| compound | space group | case | experiment | method | remark | result |
|---|---|---|---|---|---|---|
| Sc2TiO5 | Cmcm | (001) surface, 20.0 Å film | - | r²SCAN+D3(BJ) | - | CBM depth below vacuum 4.04 eV |
| HfAu5Zn4(110) | P4/mmm, No. 123 | 8.8 Å slab | - | r2SCAN | - | γ_surf 1.06 J/m^2 |
| Pu2Ni2In | P4/mbm | (100) surface, 14.2 Å film | - | v2-sregTM | not the ground state | net spin moment 2.06 Bohr magnetons per atom |
| BaSrMg2Bi4(100) | I4mm, No. 107 | 6.9 Å slab | - | PBEsol | - | workfunction 3.90 eV |
| Rb2NaZrOF5 | I4mm | neutral Na-on-Rb antisite, 30-atom cell | - | HSE06 | - | avg. 1NN radial relaxation around the defect (+ outward, − inward) -0.018 Å; largest atomic shift in the host crystal 0.744 Å |
| Mn8CN | Fm-3m, No. 225 | - | - | r2SCAN | - | mean density of states in a window of roughly ±0.4 eV centred on EF 0.821 states/eV per atom; DOS spin polarization near EF -46.75 %; highest spin moment of any atom 3.970 μB; ΔH_mix relative to Mn4N (Pm-3m) and Mn4C (Pm-3m) 2.509 meV atom⁻¹ |
| Mo6PtNi | P4/mmm | Re substituting for Mo (next to 8 Mo and 4 Ni), 1 in 24 | - | HSE06 | - | mean density of states in a window of roughly ±0.4 eV centred on EF 0.625 states/eV per atom |
| Sc4SSe5 | C2/m, No. 12 | Br dopant on a Se site (site 1 of 3), 1 of 15 replaced | - | HSE06 | - | substitution energy -0.02 eV |
| ZrWCoSi2(100) | I-4m2, No. 119 | 7.5 Å slab | - | BEEF-vdW | - | net spin moment 0.05 Bohr magnetons per atom |
| IrSnS4 | C2/m, No. 12 | two-dimensional crystal, 2-layer | - | r²SCAN+D3(BJ) | - | calculated band gap 0.00 eV |
| ZrPtSe2Te2 | P3m1, No. 156 | P dopant on a Se site (next to 3 Zr), 1 of 8 replaced | - | TM | doubtful: it includes the strain energy of another functional's geometry | substitution energy 1.23 eV |
| rhombohedral cadmium metastannate | - | Bi dopant on a Cd site, 1 of 8 replaced | undoped CdSnO3 (ilmenite, R-3): band gap 3.07 eV | HSE06 | - | calculated largest spacing between adjacent energy levels near the Fermi level 2.329 eV; calculated energy separation between the highest filled and lowest empty states 0.000 eV |